Computed values

CHGNet 0.3.0 (machine-learned potential) predicts that Zr2CoP (space group #11) has a volume of 16.7 Å³ per atom. PBEsol predicts that Br substituting for Te (site 5 of 5) in MgZn4Te5 (space group Cm) (1 in 15) (remark: doubtful) has a substitution energy of 0.74 eV. HSE06@PBE predicts that a neutral Sn antisite on the Si site (SnSi) (site 2 of 2) in Sn3GeSi2N8 (space group #6) (28-atom cell) has a calculated widest gap near the Fermi level of 2.352 eV and a calculated gap between filled and empty levels of 2.352 eV. AM05 predicts that the (100) surface of GeSi3 (space group C2/m) (18.9 Å film, hydrogen-capped) has an electron affinity of 3.70 eV.